| formula | symmetry | case | functional | result |
|---|---|---|---|---|
| Ti2TaBi | - | (110) film, about 12 Å thick, with As for the outermost Bi | HSE12s | calculated energy band gap 0.00 eV |
| WIr2Ga | No. 123 | (110) surface, 4.0 Å slab | LDA | average DOS within approximately ±0.2 eV of the Fermi level 0.954 states/eV per atom |
| MgNiIn | Pnma | (100) surface, 17.0 Å film | HSE06 | calculated energy band gap 0.00 eV |
| Bi2Se3 | No. 167 | substitutional Sn on the Bi site, 1 out of 12 | r²SCAN | cell length a 7.386 angstrom; lattice constant c 19.79 angstrom; average distance from the impurity site to the 6 nearest atoms 2.856 angstrom; relative change in mean atomic volume -0.970 % |
| ScZr3N | Pm-3m | neutral Sc vacancy, 35-atom cell, from the pure elements | PBEsol | formation energy E_f 2.43 eV |
| Ta2CuAl5 | No. 123 | substitutional Zn on the Cu site, 1 out of 4 | PBEsol | average DOS within approximately ±0.4 eV of the Fermi level 0.473 states/eV per atom |
| WIr2In | No. 123 | (110) surface, 4.0 Å slab | SevenNet-0 (machine-learned potential) | γ_surf 1.57 J/m2 |
| NbCrTe5 | No. 11 | (010) surface, 7.6 Å slab | PBEsol | magnetic moment per atom 0.36 μ_B/atom |